Computed values

clean (-111)-oriented monoclinic HfO2 surface, Hf atom (in Cl3Hf; bonded to 3 Cl, and to 2 O of the surface) of the adsorbed product of the step HfCl4 → HfCl3* + Cl*, 0.76 nm⁻² coverage by HSE06 ΔSCF on r2SCAN+rVV10 geometries (remark: its lab check passed, but had no case like this; the product may have lower forms; less sure for a transition metal in a compound) -> ΔBE(Hf 4f7/2) vs. the substrate peak 0.71 eV